Simulation summary

| compound | space group | method | result |
|---|---|---|---|
| ScHfZnIn | P4mm, No. 99 | r2SCAN meta-GGA | interband ε2 (3 eV) 14; interband ε2 (5 eV) 9.8 |
| Ca2YAu3 | Cmmm, No. 65 | r2SCAN meta-GGA | formation energy -0.9 eV per atom |
| CeTh5S6 | C2/m, No. 12 | r2SCAN meta-GGA | states at Fermi level with spin-orbit coupling 0.67 per eV per atom |
| YNiPdIn | F-43m, No. 216 | r2SCAN meta-GGA | interband ε2 (3 eV) 3.7; interband ε2 (5 eV) 11 |
| SrIrGe2Si | I4mm | r2SCAN meta-GGA | interband ε2 (0.5 eV) 32; interband ε2 (0.75 eV) 38; interband ε2 (1 eV) 33; interband ε2 (1.25 eV) 39; interband ε2 (1.5 eV) 42; interband ε2 (2 eV) 15 |
| LiAcOsH6 | P-6m2, No. 187 | r2SCAN meta-GGA | energy above hull 66 meV/atom; cohesive energy 3.48 eV/atom; density 7.67 g/cm³; formation energy with spin-orbit coupling -0.455 eV/atom |
| SrAgAu2Al | I-4m2, No. 119 | r2SCAN meta-GGA | interband ε2 (0.5 eV) 44; interband ε2 (0.75 eV) 44; interband ε2 (1 eV) 40; interband ε2 (1.25 eV) 24; interband ε2 (1.5 eV) 20; interband ε2 (2 eV) 12 |
| Rb2U2TiS6 | C2/m, No. 12 | r2SCAN+rVV10 | magnetisation 0.23 T; spin polarisation at Fermi level 100 % |
| U2Np3O10 | P-1 | HSE06 hybrid DFT | computed least direct gap 1.97 eV |
| ZnBrCl | Cmc2_1, No. 36 | r2SCAN+rVV10 shifted to the HSE06 gap | refractive index at 589 nm (along a) 1.87; refractive index at 589 nm (along b) 1.84; refractive index at 589 nm (along c) 1.81 |
| AgPtH2Cl8 | C2/m | r2SCAN+rVV10 | magnetic moment 0.0 μB per atom |
| Rh2Si | Pnma | r2SCAN meta-GGA | reflectance (450 nm) 50 %; reflectance (550 nm) 56 %; reflectance (633 nm) 58 %; reflectance (650 nm) 59 % |